[rev-vdW-DF2] dissociation of adsorbed Ta(NH2)(HI)I3 to adsorbed Ta(NH2)I3 and HI on N-terminated ε-TaN(10-11) (remark: further bonds break past the saddle): Ta-I separation at the saddle point for the dissociating bond = 3.98 Å, transition-state imaginary-mode wavenumber with immobile slab atoms, sign dropped = 17 1/cm, net charge on the adsorbate at the saddle point (Bader partitioning) = -0.40 e, zero-point energy correction to the forward activation energy = -0.01 eV